Relaxed structures from a DFT study of these cases:
- an O vacancy with Mg in place of Hf beside it near the interface of amorphous HfO2 on amorphous In2O3
- an O vacancy near the interface of amorphous HfO2 on amorphous In2O3

They can include metastable forms and reference structures, such as a clean host or a free molecule. Learned potentials proposed many of the starting structures, and made any amorphous part.

A periodic cell (Hf39In52MgO157, charge -1, net moment 1 μB), relaxed in r2SCAN:
249
Lattice="11 0 0 0 11 0 0 0 26.2338" pbc="T T T"
O 10.902 9.54 0.029
Hf 5.402 5.657 0.219
Hf 7.693 8.235 0.21
O 5.878 9.564 0.189
O 9.504 7.217 0.277
O 10.929 4.64 0.437
O 1.074 0.9 0.529
In 9.814 0.266 0.626
O 3.758 6.663 0.571
O 7.727 0.912 0.721
In 1.712 5.802 0.818
O 2.685 3.776 0.975
O 2.821 9.769 1.116
In 5.721 0.44 1.343
In 0.746 2.944 1.338
O 3.775 1.376 1.556
In 4.37 8.445 1.57
O 6.418 7.395 1.683
O 8.667 9.418 1.652
O 9.891 2.042 1.838
In 10.686 8.446 1.95
In 7.925 2.957 1.997
O 5.504 4.764 2.003
O 1.489 7.445 2.22
In 2.135 0.238 2.441
O 6.09 2.126 2.587
In 4.174 3.201 2.638
O 1.012 4.912 2.861
O 8.185 4.821 2.986
O 5.551 10.157 3.067
O 0.188 10.303 3.082
O 1.359 2.053 3.237
In 7.421 9.197 3.281
In 6.406 6.03 3.423
O 4.257 7.558 3.518
In 10.098 5.401 3.556
O 9.905 7.502 3.696
In 10.273 1.495 3.858
In 2.351 6.577 3.901
O 8.242 2.091 4.044
O 3.484 4.627 4.15
O 2.709 10.602 4.425
In 6.323 1.037 4.498
O 7.08 7.649 4.533
O 4.307 2.122 4.55
In 1.567 3.704 4.609
O 10.422 3.514 4.678
O 7.896 10.516 4.8
In 4.275 9.118 4.97
In 0.846 9.723 5.075
O 6.383 5.081 5.377
O 2.255 8.153 5.437
In 8.274 3.652 5.481
O 10.696 0.553 5.641
O 1.282 5.667 5.592
In 8.906 7.567 5.616
O 9.218 5.541 5.676
In 4.77 3.782 5.777
In 3.202 0.973 6.014
O 5.127 10.857 6.007
O 6.654 2.475 6.157
O 1.807 2.648 6.392
O 10.349 8.93 6.41
In 8.982 10.626 6.543
O 4.667 8.03 6.769
In 10.774 4.949 6.984
In 5.999 6.347 7.12
In 2.631 6.792 7.1
O 4.156 5.235 7.233
O 7.594 7.866 7.239
O 4.196 2.373 7.419
O 9.65 3.104 7.374
O 1.882 10.935 7.39
In 0.33 1.602 7.486
In 5.974 1.333 7.747
O 7.439 10.814 7.933
In 5.915 9.258 8.107
O 1.562 5.055 8.155
O 10.13 0.069 8.318
O 10.171 6.497 8.285
In 2.959 3.63 8.507
In 0.267 9.161 8.455
O 7.318 5.022 8.569
O 1.755 7.707 8.78
O 4.693 10.899 8.853
In 8.298 6.994 9.054
O 5.912 7.364 9.114
O 1.516 2.171 9.327
In 8.671 3.366 9.293
In 2.671 0.344 9.38
O 6.599 2.278 9.546
O 9.524 8.763 9.656
In 0.671 5.997 9.781
In 8.699 10.743 9.929
O 10.387 4.321 9.973
In 6.014 4.396 10.144
O 4.009 4.143 10.204
O 1.244 10.079 10.155
O 6.733 9.792 10.317
O 9.364 1.722 10.605
In 5.662 0.585 10.731
In 0.341 2.864 11.087
In 5.751 7.856 11.11
O 3.666 0.809 11.225
O 7.937 7.064 11.161
O 7.781 4.082 11.295
In 2.016 8.64 11.368
O 1.628 4.792 11.508
O 0.434 7.211 11.502
O 3.622 7.455 11.539
O 5.723 5.779 11.774
In 9.595 8.146 11.751
In 3.642 5.309 12.033
O 9.111 10.143 12.061
O 6.84 0.909 12.366
In 8.296 2.418 12.416
O 1.048 1.692 12.744
In 7.745 5.619 12.749
In 3.158 1.93 12.874
O 10.184 3.686 12.879
O 5.786 8.818 12.935
In 0.269 5.493 13.029
O 4.424 3.498 13.102
O 1.263 9.612 13.081
In 7.308 10.117 13.382
O 9.516 6.794 13.456
In 10.56 10.813 13.464
O 9.334 1.47 13.998
O 7.212 3.357 14.161
O 4.017 5.881 14.176
O 1.495 4.064 14.3
Mg 5.313 7.477 14.258
O 3.788 0.758 14.467
O 6.645 5.952 14.497
Hf 0.179 2.635 14.578
O 9.281 9.422 14.604
Hf 5.354 4.167 14.791
O 0.863 6.507 14.775
In 2.294 10.284 14.757
O 6.983 0.255 15.151
O 0.633 0.574 15.183
Hf 10.413 7.843 15.344
O 6.901 8.438 15.372
Hf 7.986 2.074 15.625
Hf 2.497 5.529 15.573
O 9.657 3.495 15.673
O 1.116 8.86 15.787
O 3.594 3.778 15.939
Hf 4.904 0.545 16.219
O 5.903 2.495 16.243
O 9.192 6.307 16.244
O 3.726 9.8 16.248
Hf 7.207 6.756 16.453
O 3.358 7.067 16.527
Hf 8.054 9.876 16.531
O 9.205 0.645 16.605
O 0.896 2.501 16.629
O 5.775 5.259 16.673
O 9.774 8.812 17.05
Hf 9.391 4.571 17.335
Hf 0.126 0.804 17.401
O 1.771 5 17.418
Hf 2.418 8.542 17.352
O 8.031 3.079 17.515
O 6.271 10.684 17.456
O 3.588 1.121 17.604
Hf 2.588 3.092 17.659
O 7.295 8.249 17.79
Hf 6.265 3.918 18.02
O 0.793 7.411 18.136
O 1.22 10.264 18.134
O 7.704 5.521 18.277
O 4.432 3.375 18.566
O 10.633 4.424 18.82
O 8.53 10.197 18.836
O 1.503 1.648 18.968
O 10.072 1.561 19.023
Hf 10.284 8.625 19.029
Hf 6.549 9.666 19.16
Hf 1.278 5.795 19.342
O 3.201 8.998 19.259
Hf 2.897 0.123 19.421
O 2.146 3.853 19.655
O 3.222 6.162 19.684
O 5.793 7.911 19.689
O 9.114 7.253 19.864
O 4.959 10.809 19.865
Hf 0.254 2.916 20.142
O 6.138 4.505 20.066
Hf 7.172 6.436 20.198
Hf 8.95 0.567 20.417
Hf 4.097 3.715 20.522
O 10.525 10.017 20.459
O 7.218 1.827 20.567
O 0.525 7.558 20.632
Hf 4.01 7.602 20.657
O 3.647 1.727 20.815
O 7.178 10.287 21.061
O 0.317 4.979 21.175
O 9.599 2.493 21.322
O 8.434 5.18 21.301
O 1.995 10.729 21.257
Hf 5.621 0.817 21.507
O 5.48 6.531 21.645
Hf 7.47 3.504 21.82
Hf 9.907 6.583 21.85
Hf 0.89 9.144 21.877
O 1.095 2.497 22.011
O 3.194 4.729 21.993
O 7.818 7.63 21.952
O 5.391 2.893 22.119
O 2.781 8.02 22.189
O 9.266 0.18 22.398
O 10.018 8.558 22.693
O 4.288 10.94 22.713
Hf 2.52 1.106 22.821
Hf 8.034 9.591 22.892
Hf 1.317 4.496 23.023
Hf 10.252 1.799 23.27
O 6.53 4.745 23.277
O 0.569 6.473 23.255
Hf 6.623 6.764 23.417
O 6.794 0.314 23.523
O 8.239 2.752 23.471
Hf 4.47 4.44 23.6
O 6.183 8.806 23.641
O 0.832 0.555 23.752
O 3.028 2.853 23.814
O 9.087 6.325 23.876
O 1.168 9.01 23.932
O 10.754 3.68 24.008
O 4.685 6.419 24.194
Hf 2.66 7.316 24.175
O 2.538 5.255 24.456
Hf 5.064 10.323 24.533
Hf 10.46 7.897 24.742
O 3.16 0.479 24.843
O 8.592 9.078 24.814
O 3.545 8.969 24.945
O 9.399 1.138 25.011
Hf 7.461 1.787 25.083
In 9.385 4.788 25.307
O 5.493 1.2 25.538
O 4.95 3.948 25.518
O 6.938 6.584 25.497
Hf 1.811 10.166 25.584
O 1.234 7.311 25.674
In 3.55 2.312 25.86
O 7.883 3.579 26.134

A periodic cell (Hf39In52MgO157, charge -2), relaxed in r2SCAN:
249
Lattice="11 0 0 0 11 0 0 0 26.2338" pbc="T T T"
O 10.898 9.535 0.02
Hf 5.407 5.671 0.228
Hf 7.685 8.225 0.207
O 5.902 9.559 0.155
O 9.505 7.197 0.257
O 10.943 4.639 0.424
O 1.067 0.9 0.522
In 9.818 0.265 0.635
O 3.757 6.673 0.558
O 7.732 0.895 0.714
In 1.719 5.805 0.827
O 2.686 3.773 0.971
O 2.821 9.77 1.105
In 5.723 0.428 1.335
In 0.743 2.946 1.339
O 3.776 1.371 1.551
O 6.39 7.357 1.639
In 4.368 8.447 1.597
O 8.663 9.393 1.646
O 9.879 2.051 1.838
In 10.693 8.442 1.95
In 7.916 2.985 2.003
O 5.503 4.746 1.997
O 1.508 7.454 2.217
In 2.132 0.237 2.437
O 6.096 2.105 2.579
In 4.174 3.193 2.64
O 1.01 4.918 2.857
O 8.188 4.88 2.904
O 5.506 10.079 2.998
O 0.179 10.308 3.06
O 1.354 2.055 3.229
In 7.418 9.227 3.283
In 6.391 6.033 3.421
O 4.268 7.518 3.53
In 10.087 5.401 3.552
O 9.94 7.506 3.704
In 10.257 1.517 3.862
In 2.345 6.575 3.909
O 8.231 2.157 4.055
O 3.484 4.617 4.147
O 2.705 10.602 4.415
In 6.327 1.078 4.52
O 7.093 7.659 4.509
O 4.32 2.119 4.553
In 1.567 3.703 4.608
O 10.427 3.526 4.681
O 7.892 10.57 4.772
In 4.265 9.107 4.966
In 0.835 9.725 5.063
O 6.387 5.08 5.372
O 2.25 8.159 5.434
In 8.281 3.659 5.547
O 10.686 0.56 5.633
O 1.298 5.666 5.599
In 8.91 7.574 5.61
O 9.221 5.55 5.67
In 4.763 3.788 5.785
In 3.205 0.963 6.017
O 5.129 10.843 5.994
O 6.65 2.485 6.187
O 1.812 2.639 6.382
O 10.344 8.941 6.41
In 8.972 10.629 6.541
O 4.657 8.019 6.768
In 10.785 4.968 6.982
In 6.003 6.344 7.127
In 2.642 6.805 7.111
O 4.161 5.232 7.249
O 7.589 7.875 7.228
O 4.19 2.368 7.426
O 9.652 3.126 7.38
O 1.874 10.93 7.396
In 0.331 1.61 7.482
In 5.973 1.344 7.775
O 7.432 10.815 7.936
In 5.902 9.265 8.092
O 1.568 5.063 8.164
O 10.123 0.088 8.315
O 10.173 6.505 8.286
In 0.28 9.186 8.448
In 2.968 3.638 8.521
O 7.325 5.034 8.575
O 1.762 7.721 8.799
O 4.691 10.901 8.863
In 8.301 7.016 9.05
O 5.92 7.382 9.118
O 1.516 2.182 9.331
In 8.68 3.38 9.305
In 2.67 0.355 9.386
O 6.6 2.291 9.568
O 9.534 8.777 9.654
In 0.671 6.008 9.784
In 8.7 10.756 9.928
O 10.388 4.338 10.001
O 4.017 4.152 10.22
In 6.021 4.411 10.152
O 1.233 10.1 10.166
O 6.739 9.811 10.345
O 9.372 1.737 10.621
In 5.662 0.599 10.745
In 0.347 2.866 11.092
In 5.753 7.882 11.113
O 3.664 0.815 11.238
O 7.943 7.086 11.164
O 7.785 4.098 11.315
In 2.022 8.649 11.353
O 1.637 4.792 11.523
O 0.444 7.214 11.514
O 3.63 7.468 11.558
In 9.608 8.162 11.745
O 5.729 5.801 11.785
In 3.649 5.323 12.039
O 9.116 10.156 12.066
O 6.834 0.935 12.388
In 8.302 2.431 12.427
In 7.75 5.647 12.748
O 1.046 1.689 12.759
In 3.16 1.942 12.88
O 10.191 3.69 12.899
In 0.274 5.498 13.029
O 5.792 8.827 12.951
O 4.432 3.506 13.114
O 1.263 9.608 13.083
In 7.313 10.134 13.37
O 9.525 6.812 13.465
In 10.566 10.82 13.463
O 9.336 1.473 14.01
O 7.215 3.352 14.184
O 4.025 5.885 14.192
O 1.506 4.06 14.311
Mg 5.323 7.476 14.258
O 3.789 0.768 14.478
O 6.653 5.949 14.506
Hf 0.185 2.636 14.583
O 9.279 9.429 14.615
In 2.3 10.284 14.749
Hf 5.363 4.166 14.797
O 0.865 6.499 14.787
O 6.984 0.252 15.159
O 0.636 0.57 15.195
Hf 10.416 7.842 15.34
O 6.898 8.43 15.388
Hf 7.99 2.068 15.633
Hf 2.503 5.526 15.578
O 9.664 3.491 15.685
O 1.122 8.857 15.786
O 3.601 3.775 15.949
Hf 4.909 0.542 16.22
O 9.197 6.305 16.249
O 3.728 9.796 16.246
O 5.906 2.489 16.26
Hf 7.211 6.751 16.458
O 3.359 7.059 16.545
Hf 8.06 9.869 16.529
O 9.209 0.64 16.614
O 0.902 2.499 16.637
O 5.778 5.256 16.684
O 9.782 8.807 17.051
Hf 9.395 4.569 17.34
Hf 0.13 0.799 17.399
O 1.775 4.994 17.423
Hf 2.42 8.543 17.35
O 8.037 3.075 17.525
O 6.273 10.674 17.459
O 3.592 1.113 17.609
Hf 2.594 3.088 17.663
O 7.31 8.241 17.801
Hf 6.269 3.911 18.024
O 0.798 7.407 18.137
O 1.218 10.258 18.14
O 7.71 5.515 18.282
O 4.437 3.366 18.573
O 10.638 4.422 18.824
O 8.538 10.195 18.837
O 1.509 1.643 18.973
O 10.078 1.56 19.025
Hf 10.292 8.624 19.028
Hf 6.556 9.663 19.161
Hf 1.284 5.792 19.343
O 3.203 8.997 19.26
Hf 2.904 0.12 19.425
O 2.152 3.849 19.658
O 3.227 6.159 19.685
O 5.793 7.91 19.686
O 9.124 7.248 19.861
O 4.965 10.803 19.87
Hf 0.26 2.913 20.143
O 6.142 4.501 20.068
Hf 7.178 6.436 20.194
Hf 8.956 0.565 20.417
Hf 4.103 3.709 20.528
O 10.53 10.015 20.461
O 7.222 1.825 20.563
O 0.533 7.557 20.631
Hf 4.014 7.6 20.657
O 3.65 1.723 20.817
O 7.186 10.287 21.057
O 0.323 4.977 21.174
O 9.604 2.493 21.321
O 8.438 5.177 21.294
O 1.997 10.727 21.259
Hf 5.63 0.812 21.513
O 5.485 6.528 21.636
Hf 7.473 3.502 21.817
Hf 9.911 6.58 21.848
O 7.823 7.629 21.942
Hf 0.895 9.141 21.878
O 1.099 2.497 22.012
O 3.198 4.726 21.992
O 5.396 2.886 22.12
O 2.785 8.018 22.189
O 9.271 0.179 22.397
O 10.022 8.556 22.688
O 4.288 10.939 22.709
Hf 2.524 1.105 22.824
Hf 8.038 9.589 22.889
Hf 1.32 4.495 23.026
Hf 10.253 1.802 23.273
O 6.532 4.744 23.265
O 0.574 6.473 23.252
Hf 6.628 6.764 23.409
O 6.795 0.31 23.514
O 8.236 2.74 23.464
Hf 4.474 4.442 23.605
O 6.179 8.805 23.616
O 0.835 0.557 23.751
O 3.031 2.854 23.813
O 9.09 6.322 23.86
O 1.171 9.011 23.93
O 10.749 3.686 24.003
O 4.689 6.423 24.185
Hf 2.664 7.315 24.179
O 2.544 5.254 24.452
Hf 5.068 10.318 24.531
Hf 10.461 7.896 24.739
O 3.163 0.481 24.841
O 8.586 9.064 24.805
O 3.546 8.972 24.935
O 9.405 1.135 25.011
Hf 7.467 1.785 25.088
In 9.383 4.81 25.322
O 5.497 1.199 25.533
O 4.956 3.954 25.517
O 6.949 6.57 25.477
Hf 1.811 10.169 25.582
O 1.235 7.307 25.671
In 3.558 2.315 25.86
O 7.889 3.573 26.124

A periodic cell (Hf39In52MgO157, charge -1, net moment 1 μB), relaxed in r2SCAN:
249
Lattice="11 0 0 0 11 0 0 0 26.2338" pbc="T T T"
O 10.895 9.508 0.018
Hf 7.723 8.164 0.199
O 5.852 9.494 0.248
Hf 5.555 5.518 0.313
O 9.529 7.173 0.269
O 10.988 4.594 0.402
O 3.878 6.494 0.544
In 9.845 0.25 0.623
O 1.074 0.852 0.571
In 1.8 5.722 0.578
O 7.738 0.887 0.741
O 2.717 3.702 0.998
O 2.803 9.685 1.123
In 5.733 0.37 1.38
In 0.76 2.935 1.418
In 4.349 8.325 1.442
O 3.78 1.292 1.591
O 6.494 7.237 1.657
O 8.666 9.36 1.662
O 9.904 2.005 1.881
In 10.706 8.344 1.906
In 7.926 2.882 2.034
O 5.565 4.642 2.095
O 1.483 7.26 2.094
In 2.121 0.165 2.448
O 6.092 2.045 2.631
In 4.178 3.095 2.69
O 0.995 4.766 2.896
O 8.234 4.731 3.051
O 0.192 10.202 3.076
O 5.617 10.164 3.191
O 1.365 1.966 3.29
In 7.478 9.167 3.319
O 4.246 7.505 3.412
In 6.474 5.954 3.458
In 10.139 5.356 3.626
O 9.975 7.471 3.738
In 2.345 6.453 3.795
In 10.278 1.427 3.901
O 8.238 1.987 4.075
O 3.48 4.528 4.174
O 7.123 7.59 4.522
O 2.676 10.56 4.484
In 6.325 0.945 4.552
O 4.33 2.012 4.63
O 10.404 3.425 4.742
In 1.549 3.62 4.666
In 4.228 9.048 4.867
O 7.888 10.424 4.919
In 0.79 9.611 5.056
O 2.223 8.053 5.291
O 6.394 5.018 5.417
In 8.284 3.583 5.491
O 1.232 5.6 5.563
O 10.694 0.476 5.685
O 9.213 5.498 5.685
In 8.919 7.526 5.667
In 4.78 3.719 5.808
In 3.191 0.878 6.113
O 5.093 10.692 6.126
O 6.67 2.391 6.195
O 1.811 2.558 6.431
O 10.342 8.892 6.467
O 4.602 7.919 6.655
In 8.974 10.566 6.652
In 10.725 4.944 7.048
In 2.595 6.726 6.996
O 4.149 5.194 7.229
In 5.987 6.33 7.165
O 7.549 7.877 7.221
O 9.598 3.096 7.405
In 0.311 1.58 7.53
O 4.195 2.342 7.452
O 1.868 10.882 7.542
In 5.987 1.36 7.85
In 5.731 9.319 7.899
O 7.392 10.772 8.046
O 1.549 5.018 8.128
O 10.068 6.482 8.327
O 10.111 0.087 8.39
In 2.945 3.6 8.544
O 7.251 5.145 8.606
O 1.692 7.683 8.592
In 0.313 9.217 8.57
O 4.689 10.936 8.952
In 8.236 7.146 9.119
O 5.872 7.621 9.142
O 1.497 2.142 9.341
In 8.657 3.472 9.332
In 2.646 0.307 9.54
O 6.587 2.39 9.579
In 0.699 6.039 9.742
O 9.513 8.846 9.702
O 10.443 4.313 9.923
In 8.624 10.801 10.014
O 3.993 4.227 10.187
In 5.989 4.484 10.194
O 1.3 9.979 10.364
O 9.29 1.804 10.612
O 6.682 10.006 10.745
In 5.591 0.796 10.827
In 0.336 2.858 11.09
O 7.869 7.277 11.215
In 5.639 8.022 11.194
O 3.608 1.056 11.268
O 7.793 4.255 11.298
O 0.399 7.169 11.436
O 1.634 4.778 11.5
O 3.497 7.521 11.517
O 5.675 5.909 11.735
In 9.62 8.258 11.835
In 1.878 8.693 11.888
In 3.613 5.404 12.037
O 8.992 10.283 12.088
In 8.274 2.584 12.433
O 6.709 1.202 12.488
O 1.026 1.672 12.734
O 10.207 3.684 12.847
In 7.633 5.816 12.779
In 3.084 2.156 12.97
In 0.218 5.507 12.968
O 4.491 3.609 13.075
O 5.648 8.823 13.129
In 7.102 10.268 13.241
O 0.185 8.984 13.287
O 9.465 6.763 13.433
In 10.267 10.828 13.647
O 9.265 1.599 14.02
O 7.232 3.547 14.193
O 1.56 4.018 14.233
O 3.969 5.927 14.157
O 3.741 0.928 14.511
Hf 0.179 2.648 14.56
O 6.588 6.117 14.563
Mg 5.055 7.653 14.623
O 8.862 9.406 14.623
In 2.341 10.323 14.599
Hf 5.354 4.293 14.804
O 0.796 6.458 14.756
O 0.597 0.543 15.12
O 6.9 0.351 15.161
Hf 10.47 7.981 15.16
Hf 2.464 5.551 15.545
Hf 7.951 2.191 15.626
O 1.242 8.858 15.644
O 9.716 3.61 15.654
O 6.511 8.506 15.787
O 3.592 3.836 15.933
Hf 4.909 0.569 16.205
O 3.732 9.867 16.188
O 5.914 2.592 16.271
O 9.216 6.487 16.253
O 3.4 7.141 16.387
O 9.171 0.776 16.549
Hf 7.197 6.836 16.51
Hf 8.051 9.988 16.491
O 0.932 2.462 16.581
O 5.753 5.335 16.714
O 10.011 9.226 16.869
Hf 9.424 4.696 17.287
Hf 2.408 8.588 17.282
Hf 0.12 0.793 17.374
O 1.759 5.048 17.397
O 8.072 3.194 17.489
O 6.241 10.682 17.494
O 3.671 1.194 17.651
Hf 2.589 3.13 17.652
O 7.859 8.318 17.886
Hf 6.268 3.963 18.005
O 1.424 10.391 17.97
O 0.717 7.492 18.095
O 7.693 5.575 18.282
O 4.416 3.473 18.561
O 10.632 4.457 18.799
Hf 10.009 8.594 18.829
O 8.505 10.392 18.795
O 10.098 1.574 19.025
O 1.51 1.693 18.95
Hf 6.6 9.666 19.146
O 3.196 9.031 19.184
Hf 1.246 5.852 19.329
Hf 2.917 0.154 19.358
O 5.84 7.832 19.39
O 3.192 6.221 19.635
O 2.143 3.897 19.656
O 9.128 7.158 19.914
O 4.968 10.714 19.919
Hf 0.258 2.942 20.128
O 6.157 4.471 20.099
Hf 7.18 6.404 20.202
O 10.495 9.908 20.285
Hf 8.971 0.593 20.407
Hf 4.095 3.701 20.522
Hf 4.042 7.674 20.513
O 7.219 1.799 20.588
O 0.542 7.455 20.629
O 3.686 1.719 20.779
O 7.204 10.25 21.063
O 0.305 4.932 21.193
O 1.949 10.76 21.216
O 9.6 2.491 21.335
O 8.438 5.144 21.322
Hf 5.624 0.79 21.512
O 5.508 6.648 21.526
Hf 0.868 9.111 21.736
Hf 7.458 3.489 21.825
Hf 9.934 6.533 21.83
O 1.106 2.478 22.001
O 3.21 4.729 22.01
O 7.823 7.615 21.977
O 2.814 8.069 22.063
O 5.384 2.861 22.156
O 9.338 0.133 22.375
O 10.037 8.528 22.648
O 4.28 10.94 22.734
Hf 2.49 1.071 22.82
Hf 8.069 9.566 22.878
Hf 1.334 4.458 23.022
O 6.486 4.773 23.228
O 0.666 6.472 23.219
Hf 10.25 1.791 23.273
Hf 6.527 6.796 23.367
O 6.81 0.315 23.533
O 8.228 2.771 23.506
Hf 4.464 4.398 23.622
O 6.188 8.826 23.651
O 0.832 0.599 23.818
O 3.011 2.824 23.828
O 1.18 9.043 23.827
O 9.211 6.294 23.896
O 10.765 3.663 24.003
O 4.6 6.43 24.004
Hf 2.655 7.314 24.016
O 2.51 5.237 24.522
Hf 5.056 10.311 24.532
Hf 10.491 7.879 24.685
O 8.609 9.033 24.802
O 3.155 0.43 24.871
O 3.551 8.918 24.917
O 9.384 1.127 25.019
Hf 7.454 1.766 25.092
In 9.404 4.749 25.312
O 6.91 6.565 25.432
O 4.978 3.897 25.529
O 5.497 1.147 25.578
O 1.298 7.392 25.613
Hf 1.806 10.086 25.561
In 3.543 2.25 25.879
O 7.854 3.597 26.18

A periodic cell (Hf39In52MgO157), relaxed in r2SCAN:
249
Lattice="11 0 0 0 11 0 0 0 26.2338" pbc="T T T"
O 10.902 9.504 0.009
Hf 7.731 8.159 0.201
O 5.865 9.493 0.243
Hf 5.549 5.52 0.31
O 9.54 7.171 0.27
O 10.994 4.594 0.396
O 3.876 6.502 0.543
In 9.854 0.242 0.643
O 1.077 0.851 0.568
In 1.803 5.722 0.59
O 7.744 0.884 0.754
O 2.721 3.702 0.996
O 2.811 9.685 1.12
In 5.734 0.367 1.38
In 0.762 2.931 1.407
In 4.356 8.329 1.452
O 3.783 1.291 1.586
O 6.489 7.243 1.659
O 8.667 9.354 1.663
O 9.906 2.01 1.887
In 10.706 8.338 1.899
In 7.924 2.877 2.034
O 5.563 4.64 2.089
O 1.487 7.262 2.097
In 2.122 0.164 2.443
O 6.091 2.04 2.64
In 4.18 3.093 2.687
O 0.984 4.764 2.89
O 0.184 10.204 3.049
O 8.222 4.724 3.059
O 5.598 10.155 3.185
O 1.363 1.967 3.286
In 7.463 9.164 3.311
O 4.244 7.497 3.422
In 6.455 5.956 3.459
In 10.128 5.361 3.614
In 2.341 6.454 3.798
O 9.992 7.482 3.751
In 10.281 1.451 3.909
O 8.237 1.989 4.085
O 3.481 4.526 4.169
O 7.12 7.588 4.518
O 2.655 10.554 4.483
In 6.309 0.943 4.556
O 4.314 2.003 4.633
In 1.558 3.617 4.652
O 10.411 3.441 4.778
In 4.207 9.045 4.872
O 7.858 10.423 4.915
In 0.759 9.592 5.018
O 2.203 8.056 5.3
O 6.368 5.017 5.42
In 8.246 3.594 5.474
O 1.241 5.601 5.551
O 10.689 0.469 5.676
O 9.181 5.499 5.657
In 8.904 7.525 5.672
In 4.761 3.711 5.813
In 3.168 0.869 6.112
O 5.064 10.681 6.14
O 6.649 2.388 6.201
O 1.798 2.553 6.425
O 10.324 8.899 6.465
In 8.954 10.582 6.633
O 4.572 7.911 6.664
In 10.713 4.905 6.97
In 2.573 6.731 7.005
O 4.125 5.187 7.239
In 5.961 6.326 7.167
O 7.519 7.872 7.219
O 9.579 3.085 7.412
In 0.295 1.586 7.522
O 4.172 2.334 7.461
O 1.848 10.885 7.568
In 5.969 1.367 7.867
In 5.707 9.322 7.897
O 7.37 10.773 8.034
O 1.515 4.998 8.101
O 10.027 6.43 8.267
O 10.085 0.1 8.376
In 2.936 3.613 8.543
In 0.306 9.246 8.525
O 7.228 5.143 8.61
O 1.664 7.678 8.628
O 4.673 10.947 8.985
In 8.229 7.138 9.098
O 5.84 7.632 9.149
In 8.638 3.466 9.328
O 1.479 2.157 9.353
In 2.638 0.342 9.552
O 6.573 2.386 9.6
In 0.62 5.999 9.682
O 9.512 8.834 9.674
O 10.401 4.304 9.975
In 8.602 10.797 9.979
O 3.981 4.22 10.196
In 5.978 4.483 10.2
O 1.261 10.018 10.348
O 9.28 1.797 10.621
O 6.685 10.02 10.743
In 5.559 0.794 10.864
In 0.314 2.833 11.097
O 7.862 7.27 11.197
In 5.656 8.032 11.196
O 3.567 1.032 11.337
O 7.78 4.255 11.312
O 0.314 7.108 11.382
O 1.628 4.763 11.511
O 3.504 7.544 11.634
O 5.656 5.913 11.735
In 1.803 8.576 11.686
In 9.599 8.267 11.82
O 9.016 10.283 12.046
In 3.609 5.372 12.052
In 8.255 2.578 12.437
O 6.7 1.192 12.507
O 0.937 1.568 12.751
In 7.631 5.825 12.768
O 10.21 3.675 12.868
In 0.195 5.5 12.935
In 3.027 2.146 13.045
O 4.485 3.569 13.096
O 5.702 8.825 13.122
O 0.34 9.033 13.203
In 7.161 10.269 13.241
O 9.477 6.808 13.428
In 10.421 10.903 13.439
O 9.259 1.574 14.013
O 7.238 3.552 14.195
O 1.623 3.896 14.208
O 3.983 5.91 14.163
O 3.693 0.886 14.58
Hf 0.131 2.657 14.587
O 6.602 6.124 14.551
Mg 5.088 7.66 14.601
O 8.976 9.435 14.583
O 0.796 6.397 14.727
Hf 5.366 4.29 14.801
Hf 10.521 8.007 15.123
O 6.931 0.342 15.151
O 0.445 0.567 15.172
In 2.244 10.603 15.298
Hf 2.472 5.512 15.534
Hf 7.965 2.194 15.626
O 1.362 8.766 15.598
O 9.714 3.631 15.659
O 6.582 8.52 15.752
O 3.609 3.823 15.946
Hf 5.015 0.559 16.234
O 9.254 6.508 16.248
O 5.937 2.573 16.275
O 3.892 9.797 16.309
O 3.437 7.064 16.422
Hf 7.234 6.839 16.491
Hf 8.12 9.98 16.456
O 9.15 0.8 16.597
O 0.923 2.441 16.616
O 5.79 5.329 16.698
O 10.08 9.232 16.855
Hf 9.437 4.718 17.306
Hf 2.45 8.465 17.344
Hf 0.072 0.814 17.443
O 1.747 5.027 17.385
O 8.088 3.211 17.488
O 6.342 10.716 17.51
O 3.706 1.205 17.633
Hf 2.605 3.12 17.661
O 1.565 10.454 17.714
O 7.896 8.328 17.861
Hf 6.288 3.973 18.008
O 0.745 7.483 18.102
O 7.713 5.592 18.28
O 4.432 3.488 18.557
O 10.638 4.459 18.817
Hf 10.011 8.584 18.826
O 8.578 10.358 18.822
O 1.503 1.647 18.984
O 10.074 1.617 19.055
Hf 6.653 9.651 19.14
O 3.137 9.03 19.225
Hf 2.956 0.145 19.34
Hf 1.259 5.828 19.349
O 5.857 7.83 19.378
O 3.203 6.245 19.602
O 2.162 3.88 19.651
O 9.127 7.169 19.923
O 4.993 10.678 19.896
O 6.178 4.464 20.098
Hf 0.271 2.94 20.159
Hf 7.191 6.396 20.218
O 10.605 9.91 20.219
Hf 8.974 0.599 20.43
Hf 4.127 3.682 20.524
Hf 4.066 7.667 20.523
O 7.24 1.791 20.59
O 0.556 7.422 20.632
O 3.731 1.696 20.738
O 7.229 10.244 21.055
O 0.329 4.912 21.201
O 1.993 10.751 21.219
O 8.46 5.132 21.316
O 9.615 2.487 21.366
Hf 5.638 0.772 21.502
O 5.521 6.643 21.528
Hf 0.906 9.094 21.721
Hf 7.481 3.479 21.836
Hf 9.949 6.524 21.838
O 1.13 2.462 22.007
O 3.23 4.718 21.997
O 7.834 7.602 21.984
O 5.402 2.845 22.15
O 2.832 8.048 22.065
O 9.374 0.108 22.365
O 10.058 8.521 22.629
O 4.302 10.935 22.73
Hf 2.502 1.053 22.828
Hf 8.082 9.555 22.884
Hf 1.355 4.443 23.035
O 6.501 4.765 23.219
O 0.674 6.455 23.227
Hf 10.265 1.775 23.297
Hf 6.549 6.787 23.384
O 6.832 0.302 23.527
O 8.243 2.764 23.521
Hf 4.479 4.39 23.62
O 6.199 8.816 23.646
O 0.849 0.586 23.832
O 3.025 2.818 23.823
O 1.196 9.032 23.82
O 9.217 6.287 23.894
O 10.784 3.646 24.01
O 4.621 6.42 24.013
Hf 2.67 7.306 24.027
O 2.532 5.229 24.519
Hf 5.07 10.302 24.534
Hf 10.506 7.874 24.682
O 8.62 9.015 24.796
O 3.171 0.423 24.869
O 3.564 8.914 24.915
O 9.39 1.099 25.024
Hf 7.465 1.754 25.101
In 9.411 4.74 25.309
O 6.926 6.551 25.441
O 4.989 3.891 25.527
O 5.508 1.141 25.574
O 1.309 7.386 25.614
Hf 1.813 10.082 25.558
In 3.552 2.248 25.877
O 7.869 3.583 26.18
